Cl5 Cs2 Tl1 in I4mm, (100) surface, 7.7 Å film
functional: r2SCAN
ionisation energy: 7.54 eV

Al2 In2 S3 Se1, ultrathin sheet
functional: LDA
remark: doubtful
electron affinity (EA): 4.29 eV

Cl4 K1 Mg1 Rb1 in I4mm, bismuth-for-magnesium substitution, 1 in 5
functional: HSE06
average bond length at the dopant site (6 nearest neighbors): 2.903 angstrom
change in average atomic volume: 6.223 %

ZrNb2WN4 in P3m1
functional: r2SCAN
density of states N(E) averaged over approximately E_F ± 0.4 eV: 0.300 states/eV per atom

Ag2 Au3 in I4/mmm, neutral gold vacancy (next to 4 Ag and 8 Au), 25-atom cell, Ag-rich
functional: rMS-RPBEl
remark: doubtful: it includes the strain energy of another functional's geometry
ΔE_f: 0.70 eV

β-Ni2P2O7, neutral oxygen vacancy (site 1 of 3), 33-atom cell
functional: r²SCAN+rVV10
remark: not the ground state
total spin moment per cell: 12 μB
highest spin moment of any atom: 1.736 μB

O5 Si1 W1 in C2/c, bismuth-for-silicon substitution, 1 in 4
functional: r2SCAN
average bond length at the dopant site (4 nearest neighbors): 2.208 angstrom
change in average atomic volume: -2.290 %

Co1 Sn4 in Ccce, (010) surface, 11.5 Å film
functional: PBEsol
E_vac − E_F: 4.24 eV

Ca3 Ga2 Ge2 in Immm, (100) surface, 10.1 Å film
functional: GAM
E_vac − E_F: 3.53 eV

MgZr3Pt2PdIn2 in Amm2
functional: r2SCAN
atomic volume: 19.3 Å³ per atom

Cl1 S1 Sc1 in Pmmn, ultrathin sheet, 3 layers
functional: r²SCAN+D3(BJ)
electron affinity (EA): 4.66 eV

Al2 Cu1 Ir1 in Cmme, tin-for-aluminum substitution (12-fold site), 1 in 24
functional: MACE-MPA-0 (machine-learned potential)
substitution energy: 1.89 eV